DFT results

We ran LDA on a neutral missing Te atom in ordered Cd0.5Zn0.5Se0.5Te0.5 (space group R3m) (pure-element reservoirs, 28-atom supercell) (remark: doubtful: it includes the strain energy of another functional's geometry) and found that its formation energy is 3.5 eV.
When a neutral B vacancy in LaIr3B2 (space group P6/mmm) (36-atom cell, from the pure elements) is calculated with PET-OMAD-S (machine-learned potential), the formation energy is 0.5 eV.
When the (010) surface of BeCd4Se2Te3 (space group Cm) (6.5 Å film) is calculated with HSE06@PBE, the electron affinity is 3.6 eV.
When a neutral Hf vacancy in HfZr2CN2 (space group P3m1) (24-atom cell) is calculated with GGA-PBEsol, the density of states within about 0.4 eV of the Fermi level is 0.192 states/eV per atom.